Computed values

We ran hybrid DFT (HSE06) on a regular Si-Si bond with added 2 H near the interface of SiO2 on Si0.75Ge0.25(001) strained to Si (1.5 Å into the Si0.75Ge0.25 from interface 1) (remark: one site in one model; one charge is only metastable; this method missed its lab check) and found that its (+2/+1) charge transition level above the VBM of Si0.75Ge0.25 is -1.10 eV.